{"compound": "P2Pd", "space_group": "C2/c, no. 15", "method": "DFT (PBEsol)", "mean distance from the Pd site to its 4 nearest neighbours [Å]": 2.330}